Task: estimate the HSE06 result for a Cu(Hf) center in monoclinic hafnium dioxide (charge -2, spin 1/2, about C1 symmetry, nucleus: O with 1 Cu at 1.96 Å and 3 Hf at 2.12 to 2.23 Å, 1.96 Å from the atom with the most spin).
Answer: smallest-magnitude principal value of the ¹⁷O hyperfine tensor -24.5 MHz, oxygen-17 hyperfine interaction tensor eigenvalue with the middle absolute value -24.7 MHz, principal component of A(¹⁷O) with the largest absolute value -49.7 MHz and core correction A1c to the ¹⁷O Fermi-contact hyperfine coupling 5.92 MHz

Task: estimate the r²SCAN+rVV10 result for Hf(OiPr)4 adsorbed on Ru(0001), with a full layer of H in fcc hollows (molecular adsorption, coverage 0.63 nm⁻²).
Answer: sum of the net atomic Bader charges over the adsorbate 0.01 e and Δφ upon adsorption -0.78 eV

Q: What does HSE06 at r²SCAN's lattice give for a Si(Al) center in α-aluminium oxide (defect charge +1, C3 point symmetry)?
A: The ⟨d(Si–O)⟩ over 3 O neighbors of the defect Si is 1.764 angstrom.

Task: estimate the ωB97M-V//ωB97X-D3(BJ) result for gaseous WCl2(NH2)⁺ (cation of: amidodichlorotungsten) (remark: a ground state's spin is unsure).
Answer: 2S+1 (ground state) 3

Task: estimate the HSE06 result for an O vacancy with added S near the interface of amorphous Al2O3 on amorphous InGaZnO4 (6.4 Å into the amorphous InGaZnO4 from interface 1) (remark: one site in one model; a metastable level; its depth differs with its charge; this method missed its lab check).
Answer: Et − Ev (+1/0), a-InGaZnO4 1.17 eV

Q: What does ωB97M-V/C-PCM//B3LYP-D4 give for the process H2O2 + S(GeH3)(GeH2OH) → H2O + S(GeH3)(OGeH2OH) in the aqueous phase (undissociated solutes at 1 mol L⁻¹ in pure water, no explicit solvent molecules) (remark: checked against only a few measurements)?
A: The Gibbs free energy of reaction at 25 °C is -171.5 kJ mol⁻¹.

Q: What does a collision-limit estimate on ωB97M-V//PBE0-D3(BJ) give for the gas-phase reaction WO(NH2)4 → WO(NH2)3 + NH2 (remark: not checked against measurements)?
A: The upper-bound log10 k(p→∞) at 200 °C, with k in s⁻¹ is -11.3, the upper-bound log10 k(p→∞) at 300 °C, with k in s⁻¹ is -5.9 and the upper-bound log10 k(p→∞) at 400 °C, with k in s⁻¹ is -2.2.

Task: estimate the HSE06 result for YRe4Si2 (P42/mnm) (r2SCAN structure).
Answer: ρ₀λ product along a (constant mean free path approximation) 26.7 ×10⁻¹⁶ Ω m², product of bulk resistivity and electron mean free path for current along c, with constant mean free path 11.9 ×10⁻¹⁶ Ω m² and ρ0λ from the directionally averaged conductivity in the constant-mean-free-path approximation 18.9 ×10⁻¹⁶ Ω m²